Calculated properties

orthorhombic CdHg3STe3 (space group Pmm2), ε_[100] = +2.25%, uniaxial by DFT (r2SCAN) (remark: without LO-TO splitting) -> highest phonon wavenumber at q = 0 (without LO–TO splitting) 229 cm-1